DFT results

cubic perovskite KMnF3 [Pm-3m] by WC => largest spin moment on one atom 4.384 μB; vs experiment: ordered moment = 5 μB (perovskite, for Mn)
Zn3CdS2Se2 [P3m1, #156], P = 2 GPa by GGA-PBE => lattice constant a 3.968 Å, lattice constant c 13.20 Å, density 4.898 g/cm³, mean distance to the nearest neighbour 2.415 Å, shortest distance from Cd to its first shell of neighbours 2.519 Å, longest distance from Cd to its first shell of neighbours 2.582 Å
Pd3V2Sb4 [P63/mmc] by GGA-PBE => theoretical gap between filled and empty bands at the mesh's k-points, which can be wider than the band gap (0 if under 0.1 eV) 0.00 eV
Cd3MgS2Se2 [Cmm2] by GGA-PBE => electron effective mass 0.13 electron masses